First-principles data

Within PET-OMat-S (machine-learned potential), TaNb₃As₂Bi₂ [Cm, no. 8] ((010) plane strained biaxially by -4.5%) is found to have a V/N of 19.7 Å³/atom.
Within optB86b-vdW, Ta3Nb2VN6 [P3] (+2.4% biaxial strain in the (0001) plane, other dimensions held) is found to have a density of states N(E) averaged over approximately E_F ± 0.4 eV of 0.166 states/eV per atom.